First-principles data

Within PET-OMat-S (machine-learned potential), Fe6PtPd (P4/mmm, No. 123) (strained +3.6% in shear between [100] and [001]) is found to have a strain-induced change in total energy of 3.670 meV atom⁻¹ and a shearing stress of 2.555 GPa.

Within MACE-MPA-0 (machine-learned potential), Pb5Hf4ZrO15 (Cmm2, No. 35) ((001) in-plane biaxial strain of -1%) is found to have a strain-induced change in total energy of 2.148 meV atom⁻¹ and a mean biaxial stress (tension positive) of -2.310 GPa.

Within PET-OMat-S (machine-learned potential), niobium iron antimonide (F-43m, No. 216) (+4.5% [001] uniaxial strain) is found to have a strain-induced change in total energy of 28.19 meV atom⁻¹ and an applied uniaxial stress (σ > 0 for tension) of 11.11 GPa.

Within DFT (PBE), Si7C (P3m1, No. 156) (+1.6% [11-20] uniaxial strain) is found to have a strain-induced change in total energy of 1.921 meV atom⁻¹ and an applied uniaxial stress (σ > 0 for tension) of 2.167 GPa.

SnGeSi (Imm2, No. 44) (+1.6% (100) biaxial strain, out-of-plane dimension fixed) was studied in GFN1-xTB (tight binding), where its strain-induced change in total energy equals 6.281 meV atom⁻¹ and its mean biaxial stress (tension positive) equals 2.331 GPa.

Within HSE06 hybrid DFT, strontium titanate (P4mm, No. 99) (+1.6% (001) biaxial strain, out-of-plane dimension fixed) (remark: doubtful: it includes the strain energy of another functional's geometry) is found to have a strain-induced change in total energy of 4.987 meV atom⁻¹.

vacancy-ordered double perovskite cesium tellurium chloride (-1% [110] uniaxial strain) was studied in PET-MAD-S 1.6 (machine-learned potential), where its strain-induced change in total energy equals 0.201 meV atom⁻¹ and its applied uniaxial stress (σ > 0 for tension) equals -0.188 GPa.

Within AM05, CaBi2SnO6 (R-3, No. 148) ((0001) in-plane biaxial strain of +1.5%) is found to have a strain-induced change in total energy of 3.866 meV atom⁻¹ and a mean biaxial stress (tension positive) of 2.909 GPa.

ordered ZnS0.8Se0.2 (I-4m2, No. 119) ((001) in-plane biaxial strain of +2.4%) was studied in Stillinger-Weber (force field), where its strain-induced change in total energy equals 7.021 meV atom⁻¹ and its mean biaxial stress (tension positive) equals 2.359 GPa.

Within DFT-LDA, Sr2CaTi3O9 (Cmmm, No. 65) (-2% [010] uniaxial strain) is found to have a strain-induced change in total energy of 4.456 meV atom⁻¹ and an applied uniaxial stress (σ > 0 for tension) of -6.066 GPa.

α-lithium aluminate (R-3m, No. 166) ((0001) in-plane biaxial strain of +1.5%) was studied in rigid-ion Morse (force field), where its strain-induced change in total energy equals 5.619 meV atom⁻¹ and its mean biaxial stress (tension positive) equals 7.363 GPa.

Within MEAM (force field), FeCo2 (C2/m, No. 12) ((001) in-plane biaxial strain of -1.5%) is found to have a strain-induced change in total energy of 4.602 meV atom⁻¹ and a mean biaxial stress (tension positive) of -3.807 GPa.

Within rigid-ion Morse (force field), BaSrZr2O6 (Cmcm, No. 63) ((001) in-plane biaxial strain of -0.8%) is found to have a strain-induced change in total energy of 2.076 meV atom⁻¹ and a mean biaxial stress (tension positive) of -2.878 GPa.

Within SevenNet-0 (machine-learned potential), CuPt-ordered Ga0.5Al0.5As ((0001) in-plane biaxial strain of +3.6%) is found to have a strain-induced change in total energy of 22.03 meV atom⁻¹ and a mean biaxial stress (tension positive) of 3.899 GPa.

Cs2AgBiCl6 double perovskite (Fm-3m) (-3.6% biaxial strain in the (111) plane) was studied in CHGNet 0.3.0 (machine-learned potential), where its strain-induced change in total energy equals 4.932 meV atom⁻¹ and its mean biaxial stress (tension positive) equals -0.705 GPa.

Within MACE-MPA-0+D3(BJ) (machine-learned potential), InGa2AlO6 (R3, No. 146) (-3% [11-20] uniaxial strain) is found to have a strain-induced change in total energy of 7.588 meV atom⁻¹ and an applied uniaxial stress (σ > 0 for tension) of -7.836 GPa.

Ti2Si3C5 (P3m1, No. 156) (+2.4% [1-100] uniaxial strain) was studied in MACE-MPA-0 (machine-learned potential), where its strain-induced change in total energy equals 5.568 meV atom⁻¹ and its applied uniaxial stress (σ > 0 for tension) equals 6.397 GPa.

Within PET-OMAD-S (machine-learned potential), AuAg9In2 (Cmmm) (+1.2% biaxial strain in the (001) plane) is found to have a strain-induced change in total energy of 1.348 meV atom⁻¹ and a mean biaxial stress (tension positive) of 1.034 GPa.

hexagonal GST-147 ((0001) in-plane biaxial strain of +2%) was studied in DFT-LDA, where its strain-induced change in total energy equals 5.910 meV atom⁻¹ and its mean biaxial stress (tension positive) equals 1.528 GPa.

Within PET-MAD-S 1.6 (machine-learned potential), Ge4Si3 (R3m, No. 160) ((0001) in-plane biaxial strain of -1.2%) is found to have a strain-induced change in total energy of 3.484 meV atom⁻¹ and a mean biaxial stress (tension positive) of -2.178 GPa.

Within MACE-MPA-0 (machine-learned potential), Pb3ZrTi2O9 (Cmm2) (+3.6% uniaxial strain along [010]) is found to have a strain-induced change in total energy of 5.297 meV atom⁻¹ and an applied uniaxial stress (σ > 0 for tension) of 2.921 GPa.

Within DFT (PBE), ScAlSi2O7 (C2) (+1.5% biaxial strain in the (100) plane) is found to have a strain-induced change in total energy of 3.422 meV atom⁻¹ and a mean biaxial stress (tension positive) of 3.651 GPa.

LaErPAs (R3m) (+1.5% uniaxial strain along [0001], other dimensions held) was studied in SevenNet-0 (machine-learned potential), where its strain-induced change in total energy equals 1.982 meV atom⁻¹ and its applied uniaxial stress (σ > 0 for tension) equals 1.623 GPa.

scandium nitride (P63/mmc, No. 194) (strained +1.12% in shear between [0001] and [1-100]) was studied in PET-MAD-S 1.6 (machine-learned potential), where its strain-induced change in total energy equals 0.791 meV atom⁻¹ and its shearing stress equals 1.627 GPa.

β-silicon nitride (P63/m, No. 176) ((0001) in-plane biaxial strain of -1.5%) was studied in PBE+D3, where its strain-induced change in total energy equals 8.171 meV atom⁻¹ and its mean biaxial stress (tension positive) equals -8.396 GPa.

rock-salt ZnO (Fm-3m) (-0.5% biaxial strain in the (001) plane) was studied in PET-MAD-S 1.6+D3(BJ) (machine-learned potential), where its strain-induced change in total energy equals 0.388 meV atom⁻¹ and its mean biaxial stress (tension positive) equals -1.316 GPa.

BaMnSb2 (I4/mmm, No. 139) (+1% (001) biaxial strain, out-of-plane dimension fixed) was studied in PET-OMat-S (machine-learned potential), where its strain-induced change in total energy equals 1.273 meV atom⁻¹ and its mean biaxial stress (tension positive) equals 0.640 GPa.

Within DFT (PBE), Li2Al2SiGe3O12 (P1, No. 1) (under uniaxial strain of +1.6% in the [100] direction, other dimensions fixed) is found to have a strain-induced change in total energy of 1.602 meV atom⁻¹ and an applied uniaxial stress (σ > 0 for tension) of 3.365 GPa.

WRu3O8 (Pmmm, No. 47) ((001) in-plane biaxial strain of +1%) was studied in PET-MAD-S 1.6 (machine-learned potential), where its strain-induced change in total energy equals 3.909 meV atom⁻¹ and its mean biaxial stress (tension positive) equals 5.754 GPa.

Within DFT (PBEsol), a 2D slab of AgBiCl4 (uniaxial strain of +4% parallel to the shortest primitive vector) is found to have a strain-induced change in total energy of 5.144 meV atom⁻¹ and a σ2D (uniaxial, tensile positive) of 0.919 N/m.

CdHgZn2S4 (P3m1) (+3% biaxial strain in the (0001) plane) was studied in PET-OMAD-S (machine-learned potential), where its strain-induced change in total energy equals 13.04 meV atom⁻¹ and its mean biaxial stress (tension positive) equals 3.050 GPa.

Within SevenNet-0+D3(BJ) (machine-learned potential), orthorhombic tridymite (SiO2) (C2221) (+1.5% uniaxial strain along [010]) is found to have a strain-induced change in total energy of 0.759 meV atom⁻¹ and an applied uniaxial stress (σ > 0 for tension) of 1.129 GPa.